DFT results

Q: What does hybrid DFT (HSE06) give for missing O atom with N added, near the boundary of amorphous Al2O3 on amorphous InGa3Zn2O8 (1.2 Å into the amorphous Al2O3 from interface 1) (remark: one site in one model; the passivant doesn't stay bonded at the defect; includes a wider rearrangement of the stack; an unsure charge correction; this method missed its lab check)?
A: The Fermi level above the amorphous InGa3Zn2O8 VBM at which charge states +5 and +4 have equal formation energy is 1.15 eV and the Fermi level above the amorphous InGa3Zn2O8 VBM at which charge states +4 and +1 have equal formation energy is 1.50 eV.